Computed values

| compound | symmetry | system | method | remark | energy of substitution [eV] |
|---|---|---|---|---|---|
| Ba2HfTaO6 | Fm-3m, no. 225 | Rb_Ba, 1 in 8 | r²SCAN+SOC | - | 0.80 |
| ordered WS1.5Te0.5 | - | Ta_W (next to 5 S and 1 Te) in a sheet, 1 in 12 | mBEEF | doubtful: it includes the strain energy of another functional's geometry | -0.71 |
| TaRu2In | P4/mmm, no. 123 | Cd_In, 1 in 8 | r²SCAN | - | 0.19 |
| Co2ZrSi2 | I4/mmm | Ga substituting for Co, 1 in 10 | N12 | - | 1.53 |
| SnGe4Si | P3m1 | As substituting for Ge (next to 1 Si and 3 Sn), 1 in 16 | r²SCAN | doubtful | 0.04 |
| Ba4PtPd2 | I-42d | Au substituting for Pt, 1 in 4 | r²SCAN | doubtful: two programs disagree under PBEsol | 0.22 |
| Nb2AgF12 | - | O substituting for F (site 3 of 6) in a sheet, 1 in 24 | r²SCAN+D3(BJ)-ATM | - | 2.96 |
| CsBrF6 (cesium hexafluorobromate) | R-3m, no. 166 | Cl_Br, 1 in 4 | HSE06 | doubtful: it includes the strain energy of another functional's geometry | 2.81 |
| In2Ga2BAs5 | I-4m2, no. 119 | C_B, 1 in 5 | HSE06 | doubtful | 3.35 |
| Cd3Zn3S2Se4 | Cm, no. 8 | Hg_Zn (site 2 of 3), 1 in 9 | r²SCAN | - | 1.29 |
| Ti3SnO8 | P2 | F substituting for O (site 2 of 4), 1 in 32 | SevenNet-0 (machine-learned potential) | - | -0.72 |
| PbZnS2 | P3m1 | P substituting for S (site 4 of 4), 1 in 16 | r²SCAN+D3(BJ) | - | 1.35 |